First-principles data

Task: estimate the r²SCAN+rVV10 result for monoclinic Rb₃La₂InS₆ (rubidium lanthanum indium sulfide) [C2/m].
Answer: distance between the nearest indium and sulfur atoms 2.72 Å, distance between the nearest lanthanum and sulfur atoms 2.90 Å and distance between the nearest rubidium and sulfur atoms 3.29 Å

Q: What does r²SCAN+U give for graftonite Fe3(PO4)2 [P21/c]?
A: The distance between the nearest phosphorus and oxygen atoms is 1.51 Å and the distance between the nearest iron and oxygen atoms is 1.95 Å.